Computed values

1. lithium strontium copper oxide (LiSr₂CuO₄) in P4/mmm, No. 123: SevenNet-l3i5 (machine-learned potential) elastic constant C44 40.75 GPa, Poisson's ratio (Hill average) 0.238, longitudinal speed of sound in a polycrystal 5.599 km/s, transverse speed of sound in a polycrystal 3.282 km/s, elastic Debye temperature 455.1 K
2. iron boride (FeB) in Cmcm, No. 63, +1% strain applied along the [010] axis: TPSS (remark: doubtful) energy relative to the unstrained cell 0.842 meV/atom, uniaxial stress, positive in tension 3.662 GPa